Computed values

r²SCAN+rVV10 predicts that ZrTaCN (space group P3m1) (-1.5% biaxial strain in the (0001) plane, other dimensions held) has an average DOS within approximately ±0.2 eV of the Fermi level of 0.205 states/eV per atom and a ⟨v_F⟩ of 5.549 10⁵ m/s. r2SCAN gives polar orthorhombic hafnia (space group No. 29) ((001) biaxial strain, ε = +0.75%) a calculated smallest direct gap of 5.103 eV. When unstrained HfO2 (phase not stated) is measured, the smallest direct gap is 5.9 eV. PBE+D3(BJ) gives ZnPbSSe (space group No. 156) ([1-100] axis strained uniaxially by +0.75%) an average transverse strain of -0.208 %. PBE gives ordered In0.25Ga0.25Al0.5Sb (space group No. 1) (P1-ordered, unlike-pair fraction 58%) a hole effective mass (harmonic mean over directions) of 0.099 m_0. LDA predicts that In4NI (space group No. 156) has an average DOS within approximately ±0.4 eV of the Fermi level of 0.352 states/eV per atom. PBE gives a two-dimensional structure of Sb2Se2Te (in-plane uniaxial ε = +1.5%, ⊥ shortest lattice translation) (remark: doubtful) a hole effective mass (harmonic mean over directions) of 0.752 m_0. r2SCAN gives rock-salt barium oxide (space group No. 225) (at 4 GPa) a hole effective mass (harmonic mean over directions) of 0.969 m_0. RPBE gives W3Al (space group No. 225) a cell volume per atom of 15.8 Å³ per atom.